Simulation summary

At the linear response in PBEsol level, A15 Mo₃Ga (Pm-3n) shows an EPC constant λ of 0.41.
According to linear response in PBEsol, tetragonal LiN (I-4m2) has an EPC constant λ of 0.28.
At the linear response in PBEsol level, MgHg (Pm-3m) shows an EPC constant λ of 0.53.
At the linear response in PBEsol level, rhombohedral TlInPb₂ (R-3m) shows an EPC constant λ of 0.98.
According to linear response in PBEsol, LiTiSi (P4/nmm) has an EPC constant λ of 0.28.
At the linear response in PBEsol level, orthorhombic NbMoCo (Fmmm) shows an EPC constant λ of 0.69.
According to linear response in r2SCAN, Ti5ON4 (Immm) has an EPC constant λ of 1.17.
At the linear response in PBEsol level, HfTi2N3 (Immm) shows an EPC constant λ of 0.69.
According to linear response in r2SCAN, cubic Cu₂P (Fm-3m) has an EPC constant λ of 0.30.
According to linear response in r2SCAN, Li2PdP (F-43m) has an EPC constant λ of 0.89.
According to linear response in PBEsol, HfRhSi (Pnma) has an EPC constant λ of 0.60.
At the linear response in PBEsol level, LaPd (Cmcm) shows an EPC constant λ of 0.41.